First-principles data

Calculations on a sheet of Te2Se in R3m (2 layers) with vdW-DF-C09 yield a calculated smallest direct gap of 0.670 eV.
With DFT (PBEsol), we obtain for the (010) surface of AuGaSe2 in Pna21 (8.5 Å film) a surface energy of 0.19 J/m2.